DFT results

## bare CoSi2(111), ending in a Si-Co-Si trilayer, surface Co atom (bonded to 7 Si, and to S of the adsorbate; 0.3 Å below the adsorbate-free surface's top heavy atom) beside intact adsorbed EtSH, coverage 0.91 per nm²
RPBE ΔSCF on r2SCAN+rVV10 geometries results
remark: its lab check passed, but had no case like this
ΔEB(Co 2p3/2) relative to the substrate line: -0.15 eV

## adsorbate-free Co (0001) facet, surface Co atom (bonded to 9 Co, and to N of the adsorbate; 0.2 Å above the adsorbate-free surface's top heavy atom) beside reacted N2O (split into N2 (on Co) and O (on Co)), adsorption density 1.19 nm⁻²
PBEsol ΔSCF on r2SCAN+rVV10 geometries results
remark: other products may be lower; about the mean of a spin-split line
ΔEB(Co 2p3/2) relative to the substrate line: -0.05 eV